DFT results

We ran DFT-r2SCAN on Na₂Y(CO₃)F₃ in Pbca and found that its c-axis hole mass mh,c is 24 m₀ and its b-axis hole mass mh,b is 33 m₀. When CsYHgSe3 in Cmcm is calculated with r2SCAN+rVV10, the mh* (∥ a) is 0.29 m₀, the c-axis hole mass mh,c is 1.3 m₀ and the b-axis hole mass mh,b is 4.6 m₀. When Ca₁₀(PO₄)₆Te in P-3 is calculated with DFT-r2SCAN, the effective hole mass parallel to the ab plane is 9.5 m₀. We ran r2SCAN+rVV10 on Cs₂LiAs in Cmcm and found that its mh* (∥ a) is 2.1 m₀, its c-axis hole mass mh,c is 3.1 m₀ and its b-axis hole mass mh,b is 5.6 m₀.